Calculated properties

PBEsol on r²SCAN+rVV10 geometries run on substrate-free ZrO2 film 6 cation layers thick, cut parallel to the (001) plane of the monoclinic P21/c crystal, p(2×1), clean surfaces, 1 Ti on Zr sites per 54 Å², dopants in the top cation layer (remark: not checked against measurements) finished: dissolution energy of rutile TiO2 with displaced host cations forming monoclinic ZrO2 = -0.583 eV per Ti, doping-induced change in the vacuum level difference (dopant-side surface minus opposite surface) = -0.09 eV
r²SCAN on r²SCAN+rVV10 geometries run on free-standing (010) slab of polar orthorhombic (Pca21) HfO2 with 6 cation layers, P ∥ c, bare 2×1 surface cell (53 Å²), 1 Ti_Hf in the middle of the film (remark: not checked against measurements) finished: dissolution energy of rutile TiO2 with displaced host cations forming monoclinic HfO2 = 0.091 eV per Ti